First-principles data

According to DFT (PBEsol), B-segregated Cu(111)/Ru(0001) coincidence interface (one solute atom per 0.72 nm², matched at 13:12 surface cells, rotated by 16.1°, Ru strained by -2.7% and -2.7%) (remark: the same calculation in r2SCAN missed its lab check; an idealized interface, with no sites tried inside the Ru; the conductor would break within itself first) has a solute-induced change in the work of separation per solute atom in the Rice-Wang model, solute on the Cu side after fracture (negative = embrittling) of 1.30 eV.

According to DFT (PBEsol), hydrogen at the asymmetric Σ9 (111)/(-1-15)[1-10] tilt boundary in face-centered cubic copper (one solute atom per 1.00 nm²) (remark: only its sign in r2SCAN was checked against measurements) has a Rice-Wang embrittlement energy per solute atom, signed negative for embrittlers and positive for cohesion enhancers, solute at its lowest-energy site on either fracture surface of -0.59 eV.

At the r2SCAN meta-GGA level, zirconium at the coincidence-lattice interface of molybdenum (110) with the aluminum-terminated (0001) face of α-phase Al2O3 (one solute atom per 0.77 nm², matched at 11:4 surface cells, rotated by 7.1°, Al2O3 strained by 2.4% and -3.9%) (remark: this method missed its lab check; an idealized interface, with no sites tried inside the Al2O3; the cell's two interfaces act on each other across the thin layer) shows a solute-induced change in the work of separation per solute atom in the Rice-Wang model, solute on the Mo side after fracture (negative = embrittling) of 0.96 eV and a change in work of separation per area for cleavage that leaves the solute on molybdenum of 0.20 J m-2.

At the r2SCAN meta-GGA level, Si substituting for Al at the coincidence interface of Al-terminated θ-CuAl2(001) with TiN(001) (one solute atom per 0.72 nm², matched at 1:4 surface cells, rotated by 0°, TiN strained by 0.3% and 0.3%) (remark: this method missed its lab check; an idealized interface, with no sites tried inside the TiN) shows a Rice-Wang change in work of separation per solute atom, solute on the TiN fracture surface (negative if embrittling) of 0.98 eV and a W_sep(segregated) − W_sep(clean) per unit area, solute on the TiN fracture surface of 0.22 J m-2.

According to r2SCAN meta-GGA, Ti at the Σ9 (114)[1-10] symmetric tilt grain boundary in bcc Mo (one solute atom per 0.84 nm²) (remark: only its sign was checked against measurements) has a Rice-Wang embrittlement energy per solute atom, signed negative for embrittlers and positive for cohesion enhancers, solute at its lowest-energy site on either fracture surface of 0.12 eV and a change in work of separation per area, solute in the most favourable surface site on either side of the fracture of 0.02 J m-2.

At the RPBE level, Si on the Sc site at the coincidence interface between Al3Sc(111) and N-terminated TaN(0001) in the WC structure (one solute atom per 0.87 nm², matched at 1:4 surface cells, rotated by 0°, TaN strained by -1.6% and -1.6%) (remark: the same calculation in r2SCAN missed its lab check; an idealized interface, with no sites tried inside the TaN; the conductor would break within itself first; the fracture surfaces are metastable) shows a Rice-Wang change in work of separation per solute atom, solute on the Al3Sc fracture surface (negative if embrittling) of -0.12 eV.

According to r2SCAN meta-GGA, Sn segregant at the N-terminated Cu(111)/WC-type TaN(0001) coincidence interface (one solute atom per 0.66 nm², matched at 4:3 surface cells, rotated by 30°, TaN strained by -0.6% and -0.6%) (remark: this method missed its lab check; an idealized interface, with no sites tried inside the TaN; may not be fully relaxed; the fracture surfaces are metastable) has a solute-induced change in the work of separation per solute atom in the Rice-Wang model, solute on the Cu side after fracture (negative = embrittling) of -1.56 eV and a change in work of separation per area for cleavage that leaves the solute on copper of -0.38 J m-2.

According to DFT (PBEsol), Cu segregant at the Σ11 (113)[1-10] STGB in fcc Al (one solute atom per 0.93 nm²) (remark: only its sign in r2SCAN was checked against measurements) has a Rice-Wang embrittlement energy per solute atom, signed negative for embrittlers and positive for cohesion enhancers, solute at its lowest-energy site on either fracture surface of 0.02 eV.